Computed values

PdCoO₂ delafossite, uniaxial [1-100] strain of -1.5% by PBEsol => ⟨ε_⊥⟩ 0.406 %
monoclinic Hf₂ZrTiS₈ (P2/m, No. 10), uniaxial [010] strain of +3% by PET-OMat-S+D3(BJ) (machine-learned potential) (remark: without LO-TO splitting) => highest-frequency Γ mode without LO–TO splitting 342 cm⁻¹
trigonal ordered WS₀.₇₅Se₁.₂₅ (P3m1, No. 156) by revTPSS => direction-averaged hole mass m_h (harmonic mean) 0.833 mₑ
orthorhombic KLaTi₂O₆ (Amm2, No. 38), uniaxial [100] strain of +1% by PBEsol => ΔE vs. the undeformed cell 0.939 meV atom⁻¹, uniaxial stress (tension positive) 2.655 GPa
rhombohedral Sn₄GeSeTe₄ (R3m, No. 160) by LDA => computed energy gap 0.18 eV
monoclinic CSiO₄ (P2₁, No. 4) by PBE => volume 11.0 Å^3/atom
MgHgSnGeO6 (R3) by SevenNet-l3i5 (machine-learned potential) => volume 11.9 Å^3/atom
W2STe3 (P-3m1) by r2SCAN (remark: doubtful: the gap is so narrow that the bands may be crossed or inverted) => computed E_g^dir 1.166 eV